crystal	space group	case	functional	remark	result
Pt1 Se2 Te2 Zr1	Pm, #6	sheet, 1L nanosheet	PBE	doubtful	electron affinity 4.60 eV
(1 1 0)-oriented Al1 Co1 Cu1 surface	F4̄3m, #216	thickness t = 5.8 Å	PBEsol	doubtful	surface energy γ 1.52 J/m²
(1 1 0)-oriented ordered Hf₀.₅Ti₀.₅N surface	P4/mmm, #123	thickness t = 4.3 Å	LDA	-	work function 3.03 eV
Cr1 Li1 O6 Si2	C2/c, #15	neutral Si-on-Cr antisite defect, supercell size: 40 atoms, reference: pure elements	PBE	-	formation enthalpy 0.40 eV
GeSi3	Cm	-	PBE	-	lattice parameter a 14.56 angstrom; lattice constant b 3.904 angstrom; c-axis length 6.756 angstrom; β angle of the conventional unit cell 117.7 deg
ordered In₀.₅Ga₀.₅Se	P3m1, #156	sheet, thickness of 3 layers	PBE+D3(BJ)	doubtful	electron affinity 4.48 eV
(1 1 0)-oriented C1 N1 Nb1 Ti1 surface	P4/mmm, #123	thickness t = 4.3 Å	PBEsol	-	work function 3.13 eV
ordered TiSnS₂.₅Se₁.₅	Pm, #6	-	r2SCAN+D3(BJ)	-	lattice parameter a 6.359 angstrom; lattice constant b 3.581 angstrom; c-axis length 11.85 angstrom; calculated density 4.494 g/cm^3; average nearest-neighbor distance ⟨dNN⟩ 2.502 angstrom; β angle of the conventional unit cell 90.71 deg
ordered HgSe₀.₅Te₀.₅	R3m, #160	-	PET-MAD-S 1.6 (machine-learned potential)	-	ΔEf -0.22 eV per atom
zincblende Si₀.₅Ge₀.₅	F4̄3m, #216	-	Tersoff (force field)	-	ω_max(Γ) of the simulation cell 446.5 cm-1; mixing energy relative to Si and Ge in the Fd3̄m structure 8.959 meV atom⁻¹
W2MoTeS2Se3	-	sheet	PBE	-	calculated energy band gap 1.47 eV
calcium fluoride	-	(010) film, t ≈ 7 Å, outermost F atoms replaced with H	HSEsol	-	calculated minimum direct band gap 5.664 eV
Ge1 O6 Si2	C2, #5	Sb-on-Ge substitution, site fraction 1/4	PBE	-	total spin moment per cell 1 μB; maximum site-projected spin moment 0.218 μB
CoNiAl2	P4/mmm	-	LDA	-	mean density of states in a window of roughly ±0.2 eV centred on EF 0.522 states/eV per atom; ⟨vF⟩ 4.361 10⁵ m/s; spin polarization around the Fermi energy 12.45 %; maximum site-projected spin moment 0.461 μB
wollastonite (calcium metasilicate)	P1̄, #2	In-on-Si substitution (site 2 of 3), site fraction 1/6	LDA	-	calculated widest band gap in the vicinity of the Fermi level 3.875 eV; calculated energy separation between the highest filled and lowest empty states 0.000 eV
Ir5 Ru1	C2/m, #12	-	PET-MAD-S 1.6 (machine-learned potential)	-	average volume per atom 14.1 Å³/atom
hexagonal Gd2O3	P-3m1	-	HSE03	-	maximum site-projected spin moment 6.844 μB
alpha-cadmium sulfate	-	neutral S-on-Cd antisite defect, 24-atom supercell	HSE06@PBE	doubtful	calculated widest band gap in the vicinity of the Fermi level 2.002 eV
Hf1 S1 Se1	P2/m, #10	sheet, thickness of 4 layers	MS2	-	electron affinity 5.34 eV
Hf3ZrSe5Te3	Pm	neutral Zr-on-Hf antisite (site 3 of 3), 24-atom cell	HSE06	-	calculated energy separation between the highest filled and lowest empty states 0.000 eV
Ba1 Hf1 La2 O6	-	(001) film, ~9 Å thick, indexed on the ordered crystal's axes, outermost La replaced by Sc	r2SCAN+rVV10	-	ionization potential (IP) 6.10 eV
ordered Cs₀.₅Rb₀.₅Cl₀.₇₅Br₀.₂₅	Pmm2, #25	neutral Li in an interstitial position, 32-atom supercell at +0.8% (100) epitaxial strain ({110} in tetragonal indexing), pure-element chemical potentials	PBEsol	doubtful: it includes the strain energy of another functional's geometry	formation enthalpy 1.53 eV
CuBiOTe	P4/nmm	neutral Bi vacancy, 32-atom cell, from the pure elements	PBE	-	formation enthalpy 0.18 eV
Hf1 N2 Nb1	P3̄m1, #164	-	LDA	-	mean density of states in a window of roughly ±0.4 eV centred on EF 0.272 states/eV per atom